Calculated properties

Within PBEsol+D3(BJ), the (100) surface of RbO4Br [Pnma] (14.1 Å film) (remark: doubtful: it includes the strain energy of another functional's geometry) is found to have a surface energy σ of 0.3 J/m^2.
Within DFT-LDA, a 2D sheet of HfLi2Cl6 [R-3] (number of layers: 3) is found to have an ionization potential of 8.5 eV.
Within r2SCAN meta-GGA, a (010) slab of Pb3S2Se [P21/m] (8.4-Å-thick slab) is found to have an electron affinity (EA) of 3.1 eV.
Within r2SCAN meta-GGA, a neutral Ge antisite on the As site in CdBeGe2As4 [I-4] (supercell size: 32 atoms) is found to have a mean radial shift ⟨Δr⟩ of the defect's first neighbours (negative if inward) of -0.006 Å and a displacement d_max of the most displaced host atom of 0.083 Å.
Hg replacing In in InZn2PN4 [Pmn21] (substitution level 1/4) was studied in r2SCAN meta-GGA, where its net spin magnetization integrated over the cell equals 0.928 μ_B and its largest on-site spin moment equals 0.132 μ_B.
Within r2SCAN meta-GGA, In2Au3Cu3 [Pmmm] is found to have a calculated E_g of 0.0 eV.
Within r2SCAN meta-GGA, a (10-10) slab of Cu5Mg [R32] (5.2-Å-thick slab) is found to have a surface energy σ of 1.5 J/m^2.
A (100) slab of CoBaTe2O8 [C2/m] (8.5-Å-thick slab) was studied in r2SCAN meta-GGA, where its ionization potential equals 6.1 eV.